Relaxed structures from a DFT study of a Ga vacancy near the interface of HfO2 on GaAs(110)

They can include metastable forms and reference structures, such as a clean host or a free molecule. Learned potentials proposed many of the starting structures, and made any amorphous part.

A periodic cell (As48Ga47H4Hf39O78, net moment 1 μB), relaxed in r2SCAN:
216
Lattice="11.3358 0 0 0 12.0234 0 -0.0142 0.5917 27.5038" pbc="T T T"
Ga 8.238 2.317 0.105
As 6.916 4.409 0.295
Ga 2.803 1.998 0.405
As 1.301 3.996 0.412
As 1.39 11.994 0.354
Ga 8.736 10.339 0.483
Ga 8.499 6.24 0.609
As 7.298 8.378 0.62
As 1.364 8.094 0.724
Ga 2.588 5.989 0.814
Ga 3.091 10.063 0.753
Ga 6.069 0.455 2.162
As 9.845 2.165 2.196
Ga 5.303 8.747 2.26
Ga 0.072 0.199 2.37
As 4.281 2.129 2.396
Ga 11.295 4.109 2.434
Ga 5.638 4.258 2.402
As 4.332 6.33 2.442
As 9.948 6.177 2.556
Ga 11.28 8.231 2.648
As 9.97 10.268 2.572
Ga 8.506 2.179 4.282
As 6.956 8.239 4.295
As 2.912 10.185 4.285
As 7.074 0.148 4.367
Ga 2.931 2.154 4.449
As 1.457 4.159 4.387
As 7.071 4.177 4.399
Ga 2.9 6.19 4.426
As 1.419 0.18 4.489
Ga 8.406 6.24 4.457
Ga 8.459 10.154 4.485
As 1.427 8.207 4.604
Ga 5.623 0.186 6.35
As 9.911 2.185 6.326
Ga 0.007 4.191 6.373
Ga 5.683 4.191 6.428
As 9.892 6.191 6.43
Ga 5.678 8.203 6.368
As 4.168 10.198 6.436
Ga 11.307 0.174 6.497
As 4.256 2.195 6.484
As 4.265 6.193 6.463
As 9.892 10.198 6.488
Ga 11.294 8.201 6.579
Ga 8.477 2.18 8.338
As 7.067 12.175 8.344
As 1.427 4.199 8.37
As 7.07 4.186 8.443
Ga 8.483 6.2 8.441
As 7.046 8.212 8.425
As 1.372 0.197 8.513
Ga 2.816 2.18 8.478
Ga 2.855 6.191 8.48
As 1.415 8.173 8.531
Ga 2.763 10.216 8.48
Ga 8.504 10.184 8.503
As 9.94 2.205 10.32
Ga 5.646 12.197 10.34
Ga 0.031 4.204 10.358
Ga 5.611 4.181 10.44
As 9.897 6.18 10.443
Ga 5.623 8.233 10.43
As 4.214 2.162 10.485
As 4.238 6.208 10.51
Ga 0.022 8.144 10.55
As 4.178 10.22 10.463
As 9.964 10.164 10.508
Ga 11.32 12.215 10.564
Ga 8.472 2.281 12.248
As 7.252 12.188 12.202
As 1.492 4.174 12.324
As 7.006 4.196 12.438
Ga 8.359 6.217 12.357
As 6.999 8.233 12.435
Ga 8.545 10.125 12.502
Ga 2.716 10.215 12.502
Ga 2.885 2.138 12.591
Ga 2.948 6.143 12.643
As 1.435 8.118 12.575
As 1.341 12.237 12.649
Ga 5.656 12.111 13.94
Ga 11.298 4.496 14.149
As 9.992 2.335 14.197
As 9.649 6.244 14.403
Ga 11.158 8.195 14.426
As 4.144 10.232 14.409
Ga 5.676 4.165 14.533
Ga 5.628 8.243 14.495
As 4.321 2.071 14.573
Ga 11.1 12.227 14.642
As 4.273 6.186 14.741
As 9.768 10.191 14.683
H 8.931 2.405 15.273
O 1.139 5.053 15.423
O 6.482 11.688 15.594
H 6.597 8.462 15.698
O 7.016 4.13 15.952
O 0.396 8.017 16.314
O 0.078 0.721 16.516
Hf 4.371 11.927 16.628
Hf 8.324 5.622 16.736
Hf 1.566 6.251 16.822
O 8.658 7.901 17.213
O 9.07 3.827 17.299
Hf 10.241 9.069 17.342
O 6.525 6.308 17.427
Hf 7.243 11.623 17.382
O 3.083 1.19 17.476
O 5.855 1.202 17.469
O 2.737 10.752 17.486
Hf 6.928 2.872 17.62
O 3.237 7.49 17.634
O 8.527 1.323 17.676
Hf 10.389 2.336 17.656
O 2.892 4.917 17.7
O 5.38 10.514 17.774
O 8.991 10.672 17.818
O 5.095 3.787 17.855
O 0.239 5.537 18.05
Hf 4.639 5.945 18.021
Hf 1.294 12.189 18.066
O 1.081 2.464 18.208
Hf 3.212 3.022 18.384
Hf 3.709 9.295 18.486
O 8.717 5.956 18.741
O 0.081 10.415 18.678
Hf 7.423 7.579 18.932
O 10.806 0.931 19.137
O 10.624 7.942 19.061
O 5.284 7.766 19.233
O 7.253 11.802 19.488
Hf 10.55 5.936 19.645
Hf 9.323 11.692 19.626
O 7.169 3.222 19.659
O 10.421 3.46 19.676
O 2.163 9.068 19.868
O 7.707 9.29 19.873
O 1.934 0.673 19.991
O 4.348 2.142 20.04
O 4.933 5.233 19.979
O 2.258 3.75 20.05
O 4.213 10.369 20.223
Hf 0.726 2.41 20.445
Hf 0.174 9.149 20.381
Hf 6.288 10.481 20.652
O 7.262 6.83 20.83
Hf 8.786 3.392 20.942
O 8.94 1.249 20.993
Hf 5.537 3.45 20.965
O 0.678 6.394 21.037
O 10.148 10.598 21.098
Hf 3.498 0.583 21.247
O 9.418 5.285 21.231
Hf 5.272 6.792 21.273
O 3.3 7.063 21.441
Hf 2.271 5.168 21.556
O 5.436 12.111 21.61
O 10.052 8.038 21.701
Hf 3.138 9.16 21.754
O 5.31 8.823 21.877
O 0.173 1.281 22.098
O 0.898 3.697 22.113
O 7.23 4.34 22.121
O 4.119 4.282 22.238
O 1.151 8.919 22.238
O 7.558 10.863 22.334
O 2.91 1.87 22.585
Hf 8.193 6.27 22.586
O 3.071 11.056 22.58
O 5.95 2.319 22.708
Hf 9.213 9.576 22.763
Hf 9.682 0.889 22.89
O 9.337 2.991 22.868
Hf 0.217 7.252 23.08
O 5.891 6.499 23.187
O 1.792 5.888 23.378
O 7.752 8.27 23.35
Hf 6.275 12.275 23.401
O 10.006 6.052 23.618
Hf 0.954 2.423 23.758
O 10.056 11.14 23.819
Hf 5.801 8.643 23.923
O 3.551 8.78 23.921
Hf 4.236 3.041 23.962
Hf 7.608 3.188 24.011
O 7.922 1.139 24.067
O 10.273 8.598 24.203
O 5.557 10.602 24.286
O 4.615 0.959 24.497
O 7.828 5.324 24.488
O 10.733 1.444 24.636
Hf 3.434 11.385 24.574
O 1.75 12.463 24.678
O 2.442 3.216 24.842
O 4.022 5.044 24.778
O 0.195 4.22 24.883
O 5.932 3.526 25.026
Hf 5.83 5.681 25.205
O 0.898 7.264 25.173
Hf 2.051 5.261 25.29
O 1.006 9.871 25.314
Hf 9.838 5.094 25.381
Hf 0.018 11.668 25.422
O 5.663 7.612 25.571
Hf 2.594 8.541 25.685
O 8.833 3.377 25.796
Hf 10.776 8.573 26.105
O 3.503 10.277 26.277
O 3.111 6.747 26.435
O 9.762 6.79 26.566
O 10.064 10.439 26.617
H 3.894 2.63 26.803
H 6.627 9.02 26.778
As 7.09 0.717 27.475

A periodic cell (As48Ga47H4Hf39O78, charge +2, net moment 1 μB), relaxed in r2SCAN:
216
Lattice="11.3358 0 0 0 12.0234 0 -0.0142 0.5917 27.5038" pbc="T T T"
Ga 8.181 2.277 0.073
As 1.241 0.132 0.274
As 6.889 4.381 0.28
Ga 2.831 2.064 0.422
As 1.321 4.041 0.433
Ga 8.665 10.375 0.448
Ga 2.585 10.151 0.542
Ga 8.489 6.171 0.621
As 1.271 8.071 0.712
As 7.3 8.326 0.655
Ga 2.616 6.031 0.781
Ga 5.853 0.217 2.205
As 9.812 2.179 2.189
Ga 0.003 0.222 2.347
As 4.302 2.135 2.406
Ga 11.308 4.086 2.444
Ga 5.676 4.179 2.398
As 4.261 10.261 2.357
As 4.32 6.203 2.482
Ga 5.663 8.24 2.497
As 9.935 10.264 2.532
As 9.955 6.152 2.556
Ga 11.235 8.231 2.659
Ga 8.526 2.162 4.295
As 1.456 0.189 4.383
As 7.068 0.174 4.354
Ga 2.952 2.175 4.434
As 1.467 4.162 4.401
As 7.086 4.152 4.415
Ga 8.493 6.144 4.493
Ga 2.879 6.201 4.452
As 7.119 8.228 4.463
As 1.481 8.258 4.515
Ga 8.512 10.261 4.496
As 3.025 10.273 4.553
As 9.957 2.176 6.316
Ga 0.036 0.166 6.432
Ga 5.712 4.133 6.439
Ga 0.049 4.179 6.391
As 9.967 6.197 6.446
Ga 5.663 12.127 6.366
As 4.276 2.134 6.475
As 4.262 6.173 6.487
Ga 5.91 7.926 6.498
Ga 0.029 8.23 6.513
As 9.944 10.208 6.484
Ga 8.535 2.169 8.336
As 1.467 4.196 8.38
As 7.113 4.175 8.439
As 7.107 12.173 8.357
As 1.405 0.233 8.48
Ga 2.883 2.196 8.485
Ga 2.895 6.179 8.537
Ga 8.555 6.168 8.458
As 1.442 8.157 8.507
As 7.137 8.218 8.527
Ga 8.572 10.22 8.515
Ga 2.63 10.226 8.81
As 9.98 2.212 10.326
Ga 0.083 4.197 10.376
Ga 5.659 4.175 10.449
Ga 5.707 12.233 10.356
As 4.25 2.168 10.496
As 4.272 6.194 10.546
As 9.939 6.165 10.462
Ga 5.652 8.202 10.492
As 4.265 10.23 10.531
As 10.005 10.169 10.518
Ga 0.038 8.142 10.566
Ga 0.013 12.222 10.58
As 7.289 12.202 12.22
Ga 8.513 2.29 12.261
As 1.526 4.176 12.338
As 7.041 4.197 12.441
Ga 8.389 6.216 12.375
As 7.042 8.238 12.465
Ga 8.572 10.139 12.513
Ga 2.912 2.143 12.602
As 1.455 8.114 12.579
Ga 2.714 10.213 12.554
Ga 2.972 6.143 12.686
As 1.366 12.246 12.653
Ga 5.672 12.126 13.942
As 10.023 2.358 14.206
Ga -0.008 4.517 14.158
As 9.669 6.249 14.414
Ga 11.163 8.206 14.428
As 4.179 10.234 14.415
Ga 5.695 4.172 14.533
Ga 5.661 8.25 14.519
As 4.34 2.081 14.571
Ga 11.101 12.242 14.649
As 9.782 10.204 14.676
As 4.314 6.194 14.755
H 8.959 2.427 15.28
O 1.19 5.111 15.391
O 6.481 11.699 15.592
H 6.623 8.489 15.721
O 7.016 4.141 15.947
O 0.392 8.043 16.308
O 0.066 0.734 16.512
Hf 4.361 11.948 16.634
Hf 8.317 5.641 16.744
Hf 1.546 6.277 16.837
O 8.651 7.904 17.21
O 9.045 3.84 17.313
Hf 10.23 9.078 17.341
O 6.514 6.318 17.427
Hf 7.23 11.637 17.382
O 3.067 1.211 17.466
O 5.839 1.214 17.468
O 2.722 10.771 17.475
Hf 6.911 2.888 17.617
O 3.22 7.508 17.621
O 8.516 1.333 17.677
Hf 10.375 2.358 17.655
O 2.867 4.939 17.711
O 5.076 3.804 17.842
O 5.365 10.53 17.779
O 8.971 10.673 17.806
O 0.187 5.535 18.013
Hf 4.621 5.959 18.012
Hf 1.283 12.209 18.06
O 1.067 2.483 18.2
Hf 3.194 3.041 18.382
Hf 3.69 9.312 18.475
O 0.053 10.438 18.678
O 8.697 5.973 18.751
Hf 7.405 7.594 18.932
O 10.629 7.948 19.047
O 10.796 0.955 19.133
O 5.262 7.781 19.231
O 7.243 11.814 19.485
Hf 10.533 5.937 19.635
Hf 9.317 11.707 19.601
O 7.141 3.239 19.653
O 10.406 3.481 19.672
O 2.141 9.081 19.859
O 7.689 9.298 19.886
O 1.916 0.688 19.986
O 4.325 2.157 20.038
O 4.895 5.245 19.979
O 2.235 3.764 20.051
O 4.184 10.39 20.216
Hf 0.706 2.423 20.439
Hf 0.153 9.168 20.371
Hf 6.262 10.501 20.637
O 7.233 6.838 20.826
Hf 8.761 3.407 20.926
O 8.918 1.267 20.971
Hf 5.513 3.467 20.961
O 0.656 6.397 21.032
O 10.12 10.615 21.087
Hf 3.478 0.599 21.238
O 9.396 5.297 21.227
Hf 5.241 6.813 21.258
O 3.271 7.08 21.451
Hf 2.254 5.175 21.552
O 5.414 12.123 21.609
O 10.029 8.046 21.675
Hf 3.11 9.178 21.736
O 5.277 8.843 21.875
O 0.147 1.291 22.089
O 0.877 3.708 22.117
O 7.2 4.349 22.113
O 4.091 4.288 22.242
O 1.125 8.931 22.235
O 7.516 10.863 22.339
O 2.876 1.875 22.588
Hf 8.166 6.271 22.571
O 3.047 11.071 22.576
O 5.918 2.328 22.712
Hf 9.176 9.586 22.726
Hf 9.646 0.909 22.861
O 9.303 3.003 22.856
Hf 0.184 7.255 23.048
O 5.852 6.515 23.181
O 7.73 8.273 23.334
O 1.761 5.902 23.376
Hf 6.245 12.279 23.403
O 9.978 6.062 23.616
Hf 0.929 2.425 23.744
O 10.015 11.15 23.795
Hf 5.797 8.666 23.907
O 3.522 8.824 23.935
Hf 4.204 3.051 23.957
Hf 7.566 3.191 23.992
O 7.893 1.147 24.055
O 10.236 8.608 24.173
O 5.522 10.614 24.313
O 4.576 0.969 24.495
O 7.795 5.329 24.477
O 10.694 1.459 24.616
Hf 3.402 11.4 24.558
O 1.699 12.446 24.671
O 2.408 3.22 24.846
O 3.983 5.058 24.777
O 0.164 4.233 24.902
O 5.899 3.547 25.02
Hf 5.796 5.7 25.173
O 0.865 7.283 25.168
Hf 2.012 5.26 25.274
O 0.942 9.878 25.339
Hf 9.792 5.095 25.369
Hf 11.277 11.677 25.377
O 5.676 7.638 25.564
Hf 2.541 8.543 25.641
O 8.794 3.375 25.788
Hf 10.715 8.579 26.065
O 3.396 10.316 26.322
O 3.097 6.781 26.424
O 9.714 6.792 26.571
O 9.982 10.435 26.6
H 3.89 2.626 26.795
H 6.375 8.848 26.971
As 6.999 0.704 27.494

A periodic cell (As48Ga47H4Hf39O78, charge +1), relaxed in r2SCAN:
216
Lattice="11.3358 0 0 0 12.0234 0 -0.0142 0.5917 27.5038" pbc="T T T"
As 7.1 0.094 0.027
Ga 8.226 2.269 0.106
As 1.247 0.107 0.318
As 6.926 4.385 0.296
Ga 2.814 2.05 0.425
As 1.317 4.041 0.447
Ga 8.75 10.352 0.546
Ga 2.606 10.126 0.617
Ga 8.528 6.181 0.667
As 7.333 8.332 0.679
Ga 2.557 6.063 0.826
As 1.21 8.1 0.954
Ga 5.896 0.262 2.198
As 9.831 2.151 2.203
Ga 0.017 0.182 2.408
As 4.299 2.147 2.39
Ga 11.271 4.091 2.435
Ga 5.675 4.178 2.392
As 4.345 10.32 2.379
As 4.325 6.244 2.465
Ga 5.718 8.278 2.542
As 9.988 6.168 2.594
As 10.037 10.172 2.62
Ga 0.058 8.15 3.251
As 7.09 0.2 4.338
Ga 8.532 2.165 4.295
As 2.808 10.095 4.341
As 1.503 0.206 4.425
Ga 2.988 2.16 4.442
As 1.423 4.103 4.406
As 7.057 4.129 4.406
Ga 3.057 5.874 4.471
Ga 8.464 6.1 4.48
As 7.148 8.198 4.489
Ga 8.505 10.265 4.487
Ga 0.009 8.128 5.998
Ga 5.714 0.236 6.342
As 9.951 2.155 6.311
Ga 0.01 4.169 6.422
Ga 5.7 4.169 6.44
As 9.913 6.157 6.429
Ga 5.687 8.236 6.419
As 9.967 10.158 6.433
As 4.257 10.269 6.362
Ga 0.029 0.142 6.454
As 4.272 2.196 6.494
As 4.282 6.215 6.499
As 1.371 8.176 8.205
Ga 8.522 2.171 8.33
As 7.123 12.17 8.334
As 1.451 4.19 8.383
As 7.099 4.184 8.433
Ga 8.502 6.206 8.435
As 7.073 8.219 8.441
Ga 2.776 10.182 8.38
As 1.402 0.181 8.482
Ga 2.831 2.167 8.486
Ga 2.815 6.222 8.479
Ga 8.567 10.171 8.464
As 9.959 2.209 10.32
Ga 5.666 12.179 10.313
Ga 0.045 4.207 10.364
Ga 5.617 4.187 10.423
As 9.919 6.188 10.419
Ga 0.048 8.154 10.365
Ga 5.633 8.243 10.434
As 4.17 10.21 10.4
As 4.241 2.153 10.476
As 4.24 6.221 10.482
As 9.989 10.164 10.477
Ga 0.006 12.216 10.536
Ga 8.469 2.282 12.237
As 7.259 12.179 12.188
As 1.509 4.181 12.322
Ga 8.378 6.231 12.343
As 7.014 4.211 12.423
As 7.007 8.239 12.435
As 1.426 8.124 12.465
Ga 8.565 10.122 12.483
Ga 2.718 10.212 12.459
Ga 2.897 2.14 12.579
Ga 2.95 6.166 12.617
As 1.352 12.241 12.626
Ga 5.66 12.107 13.927
Ga 11.306 4.498 14.144
As 9.993 2.341 14.186
As 9.656 6.248 14.395
Ga 11.166 8.201 14.379
As 4.131 10.238 14.385
Ga 5.674 4.184 14.524
Ga 5.623 8.257 14.493
As 4.335 2.074 14.558
Ga 11.108 12.238 14.628
As 4.261 6.203 14.726
As 9.785 10.196 14.666
H 8.942 2.409 15.274
O 1.129 5.046 15.437
O 6.468 11.69 15.594
H 6.588 8.474 15.7
O 7.004 4.153 15.957
O 0.393 8.027 16.292
O 0.074 0.741 16.515
Hf 4.36 11.947 16.617
Hf 8.318 5.639 16.738
Hf 1.562 6.267 16.815
O 8.658 7.905 17.216
O 9.062 3.843 17.301
Hf 10.24 9.075 17.332
O 6.519 6.325 17.445
Hf 7.229 11.636 17.382
O 3.08 1.212 17.479
O 5.849 1.218 17.464
O 2.723 10.771 17.486
Hf 10.382 2.351 17.65
Hf 6.916 2.89 17.623
O 3.236 7.51 17.643
O 8.524 1.334 17.686
O 2.89 4.935 17.704
O 5.364 10.532 17.776
O 8.976 10.674 17.806
O 5.089 3.806 17.875
Hf 4.632 5.965 18.037
O 0.243 5.566 18.06
Hf 1.291 12.216 18.067
O 1.077 2.485 18.215
Hf 3.202 3.044 18.395
Hf 3.699 9.32 18.488
O 0.054 10.44 18.693
O 8.713 5.968 18.753
Hf 7.422 7.591 18.942
O 10.804 0.955 19.139
O 10.617 7.96 19.069
O 5.277 7.786 19.256
O 7.25 11.809 19.491
Hf 9.327 11.701 19.605
O 7.152 3.24 19.668
O 10.414 3.485 19.681
Hf 10.547 5.949 19.652
O 2.147 9.093 19.884
O 7.697 9.299 19.892
O 1.929 0.695 19.999
O 4.904 5.256 20.004
O 4.334 2.163 20.06
O 2.244 3.779 20.064
O 4.202 10.386 20.232
Hf 0.716 2.431 20.446
Hf 0.156 9.171 20.39
Hf 6.278 10.501 20.656
O 7.25 6.845 20.845
Hf 8.774 3.407 20.937
O 8.932 1.264 20.984
Hf 5.523 3.474 20.979
O 0.663 6.415 21.063
O 10.124 10.618 21.106
O 9.409 5.299 21.243
Hf 3.487 0.606 21.259
Hf 5.257 6.824 21.28
O 3.285 7.09 21.483
Hf 2.256 5.187 21.578
O 5.426 12.125 21.625
O 10.04 8.055 21.721
Hf 3.117 9.186 21.758
O 5.283 8.85 21.91
O 0.164 1.297 22.099
O 0.885 3.716 22.132
O 7.217 4.352 22.13
O 4.099 4.292 22.265
O 1.133 8.948 22.261
O 7.531 10.862 22.359
O 2.885 1.881 22.607
Hf 8.187 6.275 22.59
O 3.071 11.076 22.599
O 5.928 2.331 22.727
Hf 9.195 9.591 22.771
Hf 9.668 0.906 22.873
O 9.32 3 22.867
Hf 0.202 7.276 23.1
O 5.869 6.52 23.203
O 1.772 5.917 23.409
O 7.745 8.278 23.371
Hf 6.258 12.283 23.419
O 9.998 6.071 23.639
Hf 0.943 2.433 23.758
O 10.045 11.154 23.819
Hf 5.811 8.664 23.937
Hf 4.219 3.054 23.979
Hf 7.59 3.194 24.011
O 3.519 8.852 23.992
O 7.91 1.148 24.062
O 10.254 8.619 24.234
O 5.545 10.615 24.338
O 4.589 0.965 24.51
O 7.815 5.333 24.492
O 10.717 1.459 24.634
Hf 3.428 11.382 24.593
O 1.72 12.423 24.694
O 4 5.063 24.814
O 2.421 3.226 24.859
O 0.18 4.237 24.915
O 5.917 3.547 25.034
Hf 5.819 5.698 25.202
O 0.888 7.291 25.231
Hf 2.027 5.267 25.311
Hf 9.811 5.1 25.394
O 0.965 9.866 25.45
Hf 11.299 11.684 25.42
O 5.67 7.634 25.589
Hf 2.575 8.55 25.718
O 8.813 3.379 25.8
Hf 10.734 8.585 26.139
O 3.422 10.32 26.378
O 3.103 6.781 26.481
O 9.734 6.787 26.597
O 9.999 10.444 26.625
H 3.878 2.613 26.799
H 6.438 8.909 26.972

A periodic cell (As48Ga47H4Hf39O78, charge +3), relaxed in HSE06:
216
Lattice="11.3358 0 0 0 12.0234 0 -0.0142 0.5917 27.5038" pbc="T T T"
Ga 8.167 2.272 0.049
As 1.236 0.123 0.27
As 6.895 4.378 0.276
Ga 2.823 2.05 0.401
As 1.332 4.03 0.434
Ga 8.659 10.355 0.423
Ga 2.571 10.139 0.524
Ga 8.504 6.16 0.619
As 7.295 8.307 0.649
As 1.269 8.057 0.713
Ga 2.622 6.022 0.767
Ga 5.814 0.211 2.17
As 9.822 2.175 2.166
Ga -0.002 0.21 2.336
As 4.305 2.139 2.388
Ga 11.32 4.079 2.433
Ga 5.692 4.175 2.386
As 4.238 10.243 2.361
As 4.329 6.193 2.472
Ga 5.662 8.229 2.485
As 9.925 10.255 2.521
As 9.976 6.146 2.554
Ga 11.239 8.234 2.651
As 7.117 0.159 4.292
Ga 8.567 2.179 4.272
As 1.461 0.164 4.373
Ga 2.95 2.159 4.394
As 7.095 4.146 4.41
As 1.473 4.154 4.397
Ga 2.891 6.192 4.431
As 7.127 8.214 4.45
Ga 8.515 6.132 4.483
As 1.503 8.267 4.505
Ga 8.543 10.225 4.509
As 3.014 10.259 4.537
As 9.971 2.173 6.312
Ga 0.053 0.167 6.431
Ga 5.998 0.573 6.356
Ga 0.062 4.176 6.39
Ga 5.728 4.163 6.439
As 9.981 6.195 6.442
As 4.236 2.187 6.476
As 4.246 6.156 6.488
Ga 5.988 7.798 6.496
Ga 0.051 8.222 6.511
As 9.971 10.204 6.484
Ga 8.575 2.193 8.354
As 1.473 4.187 8.383
As 7.121 4.178 8.443
As 7.146 12.171 8.416
As 1.4 0.229 8.49
Ga 2.879 2.186 8.535
Ga 8.578 6.165 8.464
As 1.435 8.131 8.519
As 7.145 8.211 8.536
Ga 8.608 10.19 8.506
Ga 2.903 6.165 8.56
Ga 2.574 10.207 8.882
As 9.99 2.217 10.343
Ga 0.093 4.199 10.387
Ga 5.682 12.24 10.391
As 4.253 2.18 10.521
Ga 5.671 4.182 10.461
As 9.943 6.156 10.472
Ga 5.65 8.195 10.503
As 4.264 10.224 10.542
As 10.009 10.163 10.522
As 4.274 6.19 10.559
Ga 0.037 8.13 10.582
Ga 0.01 12.221 10.598
As 7.301 12.199 12.213
Ga 8.509 2.297 12.271
As 1.532 4.176 12.344
Ga 8.388 6.213 12.383
As 7.037 4.198 12.454
As 7.045 8.236 12.464
Ga 8.576 10.132 12.521
Ga 2.902 2.142 12.628
As 1.455 8.111 12.585
Ga 2.707 10.212 12.576
Ga 2.971 6.143 12.704
As 1.359 12.245 12.666
Ga 5.685 12.121 13.943
As 10.025 2.373 14.201
Ga -0.004 4.531 14.165
As 9.67 6.258 14.412
Ga 11.166 8.213 14.438
As 4.191 10.238 14.416
Ga 5.662 8.249 14.521
As 4.354 2.072 14.568
Ga 5.691 4.172 14.552
As 9.782 10.21 14.671
Ga 11.09 12.255 14.665
As 4.315 6.198 14.757
H 8.967 2.456 15.28
O 1.191 5.132 15.389
O 6.467 11.701 15.6
H 6.646 8.479 15.71
O 7.006 4.142 15.957
O 0.386 8.056 16.308
O 0.06 0.751 16.512
Hf 4.355 11.958 16.641
Hf 8.309 5.643 16.75
Hf 1.547 6.287 16.843
O 8.645 7.899 17.209
O 9.027 3.837 17.318
Hf 10.219 9.077 17.349
O 6.509 6.318 17.435
Hf 7.221 11.636 17.39
O 3.057 1.226 17.458
O 5.836 1.214 17.471
O 2.72 10.787 17.479
Hf 6.905 2.886 17.628
O 3.217 7.511 17.625
O 8.512 1.332 17.686
Hf 10.365 2.364 17.667
O 2.868 4.944 17.704
O 5.354 10.536 17.778
O 8.96 10.671 17.803
O 5.071 3.808 17.856
O 0.188 5.554 18.017
Hf 4.617 5.959 18.019
Hf 1.28 12.226 18.062
O 1.06 2.485 18.204
Hf 3.184 3.048 18.384
Hf 3.68 9.321 18.476
O 8.695 5.975 18.747
O 0.035 10.448 18.678
Hf 7.4 7.591 18.93
O 10.798 0.962 19.132
O 10.624 7.957 19.05
O 5.254 7.774 19.232
O 7.246 11.808 19.485
Hf 10.529 5.944 19.637
Hf 9.317 11.716 19.594
O 7.133 3.237 19.661
O 10.4 3.483 19.671
O 2.134 9.096 19.86
O 7.664 9.294 19.881
O 1.916 0.702 19.985
O 4.312 2.166 20.043
O 2.223 3.775 20.045
O 4.878 5.249 19.989
O 4.183 10.386 20.215
Hf 0.702 2.429 20.438
Hf 0.145 9.181 20.371
Hf 6.256 10.502 20.638
O 7.223 6.834 20.823
Hf 8.754 3.409 20.924
O 8.922 1.271 20.972
Hf 5.502 3.473 20.962
O 0.649 6.387 21.038
O 10.105 10.618 21.082
Hf 3.475 0.605 21.239
O 9.384 5.299 21.223
Hf 5.235 6.828 21.247
O 3.267 7.085 21.453
Hf 2.255 5.173 21.555
O 5.408 12.129 21.605
O 10.034 8.059 21.67
Hf 3.101 9.181 21.734
O 5.266 8.848 21.878
O 0.143 1.299 22.088
O 0.891 3.701 22.122
O 7.192 4.344 22.109
O 4.083 4.278 22.247
O 1.12 8.933 22.23
O 7.5 10.855 22.342
O 2.874 1.868 22.602
Hf 8.154 6.268 22.567
O 3.046 11.076 22.569
O 5.911 2.331 22.718
Hf 9.17 9.59 22.72
Hf 9.644 0.921 22.862
O 9.288 3.006 22.856
Hf 0.175 7.254 23.034
O 5.848 6.524 23.175
O 7.727 8.273 23.326
O 1.755 5.911 23.373
Hf 6.241 12.28 23.397
O 9.964 6.071 23.614
Hf 0.943 2.411 23.738
O 10.006 11.155 23.788
Hf 5.8 8.672 23.9
O 3.517 8.853 23.941
O 7.886 1.149 24.049
Hf 4.2 3.046 23.96
Hf 7.551 3.191 23.983
O 10.228 8.612 24.166
O 5.521 10.618 24.314
O 4.577 0.963 24.493
O 7.787 5.322 24.468
O 10.702 1.456 24.611
Hf 3.409 11.389 24.55
O 1.696 12.426 24.677
O 3.975 5.056 24.773
O 2.404 3.221 24.853
O 0.161 4.243 24.908
O 5.892 3.557 25.02
Hf 5.786 5.704 25.151
O 0.857 7.286 25.165
Hf 2.003 5.258 25.26
Hf 9.784 5.094 25.354
O 0.93 9.868 25.354
Hf 11.271 11.671 25.363
O 5.682 7.641 25.554
Hf 2.53 8.541 25.634
O 8.786 3.376 25.79
Hf 10.71 8.57 26.049
O 3.385 10.312 26.322
O 3.087 6.781 26.418
O 9.71 6.782 26.571
O 9.972 10.429 26.595
H 3.908 2.596 26.796
H 6.373 8.781 26.963
As 6.994 0.69 27.492
